Q: What does the study of a defect (r²SCAN+rVV10, along one configuration coordinate) give for a substitutional N impurity at the O site (N_O) in brownmillerite Sr2In2O5?
A: The Huang–Rhys parameter S of the defect center is 20.5 and the room-temperature spectral width of the acceptor emission is 0.54 eV.

Q: What does the study of a defect (r²SCAN+rVV10, along one configuration coordinate) give for a substitutional Mg impurity at the Si site (Mg_Si) in Ag2CdSiSe3S [Cm, monoclinic]?
A: The Huang–Rhys parameter S of the defect center is 167.1.